{"formula": "IrNiRuTi", "sg": "P4mm, tetragonal", "xc": "GGA-PBEsol", "volume [Å³ per atom]": 13.3}
{"formula": "VSn3S8", "case": "sheet, +0.75% biaxial strain in its plane", "xc": "GGA-PBEsol", "remark": "doubtful: the cells may be in different spin or electronic states, so their differences needn't come from the stated change", "density of states within about 0.2 eV of the Fermi level [states/eV per atom]": 0.324, "spin polarisation near the Fermi level [%]": 92.36, "largest spin moment on one atom [μB]": 0.781, "energy relative to the unstrained cell [meV/atom]": -5.074}